First-principles data

| compound | symmetry | system | method | remark | result | experimental value |
|---|---|---|---|---|---|---|
| In2Al4As5Sb | P3m1 | - | GGA-PBEsol | - | elastic modulus C33 129.2 GPa; elastic modulus C44 25.88 GPa; polycrystalline Poisson's ratio ν (Hill average) 0.284; Vickers hardness (empirical model) 4.798 GPa; longitudinal acoustic velocity (polycrystalline average) 4.827 km/s; transverse elastic wave velocity in the polycrystal 2.653 km/s | - |
| Ba5Sb2OSe | P4/mmm | - | HSE | - | elastic modulus C33 67.36 GPa; elastic modulus C44 18.73 GPa; polycrystalline Poisson's ratio ν (Hill average) 0.250; longitudinal acoustic velocity (polycrystalline average) 3.573 km/s; transverse elastic wave velocity in the polycrystal 2.063 km/s; ΘD (elastic) 204.5 K | - |
| La6MoO12 | R-3 | - | GGA-PBEsol | - | elastic modulus C33 214.2 GPa; elastic modulus C44 53.95 GPa; polycrystalline Poisson's ratio ν (Hill average) 0.321; longitudinal acoustic velocity (polycrystalline average) 5.699 km/s; transverse elastic wave velocity in the polycrystal 2.928 km/s; ΘD (elastic) 390.7 K | - |
| titanium nitride bromide (TiNBr) | R-3m | - | r2SCAN+D3(BJ) | - | elastic modulus C33 54.20 GPa; elastic modulus C44 9.62 GPa; polycrystalline Poisson's ratio ν (Hill average) 0.302 | - |
| Cr6AgSe8 | R-3 | - | r²SCAN | - | elastic modulus C33 178.2 GPa; elastic modulus C44 26.13 GPa; polycrystalline Poisson's ratio ν (Hill average) 0.362; longitudinal acoustic velocity (polycrystalline average) 3.643 km/s; transverse elastic wave velocity in the polycrystal 1.695 km/s; ΘD (elastic) 215.5 K | - |
| Co5Mo3 | P4/mmm | - | r²SCAN | not the ground state | elastic modulus C33 247.4 GPa; elastic modulus C44 140.1 GPa; largest local magnetic moment (spin contribution) 1.673 Bohr magnetons; polycrystalline Poisson's ratio ν (Hill average) 0.377 | - |
| W4Mo3 | R-3m | - | GGA-PBEsol | - | elastic modulus C33 485.5 GPa; elastic modulus C44 157.2 GPa; polycrystalline Poisson's ratio ν (Hill average) 0.293; longitudinal acoustic velocity (polycrystalline average) 5.662 km/s; transverse elastic wave velocity in the polycrystal 3.061 km/s; ΘD (elastic) 407.6 K | - |
| Ca2TeF2 | P-3m1 | - | GGA-PBEsol | - | elastic modulus C33 117.5 GPa; elastic modulus C44 36.61 GPa; polycrystalline Poisson's ratio ν (Hill average) 0.271; longitudinal acoustic velocity (polycrystalline average) 4.768 km/s; transverse elastic wave velocity in the polycrystal 2.672 km/s; ΘD (elastic) 324.5 K | - |
| MgCo2B2 | I4/mmm | - | GGA-PBEsol | - | elastic modulus C33 324.5 GPa; elastic modulus C44 113.5 GPa; polycrystalline Poisson's ratio ν (Hill average) 0.256; longitudinal acoustic velocity (polycrystalline average) 7.850 km/s; transverse elastic wave velocity in the polycrystal 4.493 km/s; ΘD (elastic) 700.4 K | - |
| ScRhInAl4 | P4/mmm | - | r²SCAN | - | elastic modulus C33 195.3 GPa; elastic modulus C44 59.35 GPa; polycrystalline Poisson's ratio ν (Hill average) 0.247; longitudinal acoustic velocity (polycrystalline average) 6.183 km/s; transverse elastic wave velocity in the polycrystal 3.585 km/s; ΘD (elastic) 454.1 K | - |
| BI3 | P63/m | at 8 GPa | LDA | - | elastic modulus C33 86.18 GPa; elastic modulus C44 19.13 GPa; polycrystalline Poisson's ratio ν (Hill average) 0.278 | - |
| Ti2WAl2 | P4/mbm | - | GGA-PBEsol | - | elastic modulus C33 169.7 GPa; elastic modulus C44 114.6 GPa; polycrystalline Poisson's ratio ν (Hill average) 0.329 | - |
| zirconium (Zr) | Fm-3m | - | rVV10 | - | elastic modulus C33 115.5 GPa; elastic modulus C44 50.88 GPa; polycrystalline Poisson's ratio ν (Hill average) 0.341; longitudinal acoustic velocity (polycrystalline average) 4.608 km/s; transverse elastic wave velocity in the polycrystal 2.262 km/s; ΘD (elastic) 264.1 K | Zr (P63/mmc): Poisson's ratio = 0.35 (298 K, grade 702, commercial purity), longitudinal speed of sound = 4.65 km/s (polycrystal, 293 K), Debye temperature = 290 K (calorimetric, low-temperature limit); Zr (hexagonal, P63/mmc): transverse speed of sound = 2250 m/s, or 2.25 km/s (298 K) |
| RbLiHgTe2 | I-4m2 | on the lattice of CsLiHgTe2 | GGA-PBEsol | - | elastic modulus C33 25.00 GPa; elastic modulus C44 5.29 GPa; polycrystalline Poisson's ratio ν (Hill average) 0.279; longitudinal acoustic velocity (polycrystalline average) 2.212 km/s; transverse elastic wave velocity in the polycrystal 1.224 km/s; ΘD (elastic) 127.1 K | - |
| Hf4Mo3 | R-3m | - | r²SCAN | - | elastic modulus C33 158.8 GPa; elastic modulus C44 52.90 GPa; polycrystalline Poisson's ratio ν (Hill average) 0.395; longitudinal acoustic velocity (polycrystalline average) 3.855 km/s; transverse elastic wave velocity in the polycrystal 1.607 km/s; ΘD (elastic) 203.5 K | - |
| InGaAl5As7 | R3m | on the lattice of InGaAl5P7 | GGA-PBEsol | - | elastic modulus C33 176.9 GPa; elastic modulus C44 30.46 GPa; polycrystalline Poisson's ratio ν (Hill average) 0.350; longitudinal acoustic velocity (polycrystalline average) 5.738 km/s; transverse elastic wave velocity in the polycrystal 2.757 km/s; ΘD (elastic) 334.2 K | - |
| Nb3CrAl2C2 | P3m1 | - | GGA-PBEsol | - | elastic modulus C33 304.2 GPa; elastic modulus C44 147.7 GPa; polycrystalline Poisson's ratio ν (Hill average) 0.231; longitudinal acoustic velocity (polycrystalline average) 7.450 km/s; transverse elastic wave velocity in the polycrystal 4.407 km/s; ΘD (elastic) 610.9 K | - |
| Sc4ZrLi5 | P4/mmm | - | r²SCAN | - | elastic modulus C33 53.55 GPa; elastic modulus C44 29.87 GPa; polycrystalline Poisson's ratio ν (Hill average) 0.281; longitudinal acoustic velocity (polycrystalline average) 5.274 km/s; transverse elastic wave velocity in the polycrystal 2.909 km/s; ΘD (elastic) 351.0 K | - |
| Cs2NiBrCl5 | I4mm | - | GGA-PBEsol | - | elastic modulus C33 16.28 GPa; elastic modulus C44 7.25 GPa; polycrystalline Poisson's ratio ν (Hill average) 0.271; longitudinal acoustic velocity (polycrystalline average) 2.344 km/s; transverse elastic wave velocity in the polycrystal 1.313 km/s; ΘD (elastic) 141.7 K | - |
| AgCu2BiSe4 | I-42m | - | GGA-PBEsol | - | elastic modulus C33 78.47 GPa; elastic modulus C44 16.94 GPa; polycrystalline Poisson's ratio ν (Hill average) 0.400; longitudinal acoustic velocity (polycrystalline average) 3.530 km/s; transverse elastic wave velocity in the polycrystal 1.443 km/s; ΘD (elastic) 168.1 K | - |
| ScPt5As | P4/mmm | on the lattice of ScPt5P | r²SCAN | - | elastic modulus C33 361.2 GPa; elastic modulus C44 95.04 GPa; polycrystalline Poisson's ratio ν (Hill average) 0.338; longitudinal acoustic velocity (polycrystalline average) 4.776 km/s; transverse elastic wave velocity in the polycrystal 2.363 km/s; ΘD (elastic) 316.4 K | - |
| NaCdF3 | R3c | - | GGA-PBEsol | - | elastic modulus C33 66.68 GPa; elastic modulus C44 24.17 GPa; polycrystalline Poisson's ratio ν (Hill average) 0.342; longitudinal acoustic velocity (polycrystalline average) 4.348 km/s; transverse elastic wave velocity in the polycrystal 2.133 km/s; ΘD (elastic) 293.7 K | - |
| Nb5WCr4 | P4/mmm | - | r²SCAN | - | elastic modulus C33 369.9 GPa; elastic modulus C44 34.76 GPa; polycrystalline Poisson's ratio ν (Hill average) 0.380; longitudinal acoustic velocity (polycrystalline average) 5.605 km/s; transverse elastic wave velocity in the polycrystal 2.468 km/s; ΘD (elastic) 335.3 K | - |
| Sr2Pd3ZnGa4 | P-4m2 | - | GGA-PBEsol | - | elastic modulus C33 104.4 GPa; elastic modulus C44 24.70 GPa; polycrystalline Poisson's ratio ν (Hill average) 0.389; longitudinal acoustic velocity (polycrystalline average) 3.914 km/s; transverse elastic wave velocity in the polycrystal 1.670 km/s; ΘD (elastic) 208.5 K | - |